Computed values

## Cl diffusion along the Σ19 (116)[1-10] symmetric tilt grain boundary in bcc Mo
r²SCAN results
remark: this method missed its lab check
Cl interstitial(cy) migration barrier along [1-10]: 1.26 eV
Cl interstitial(cy) migration barrier along [33-1]: 3.27 eV

## Cl diffusion along the Σ13 (431)[-111] symmetric tilt grain boundary in fcc Cu
r²SCAN results
remark: this method missed its lab check; may depend on the cell's width
Cl interstitial(cy) migration barrier along [-111]: 1.45 eV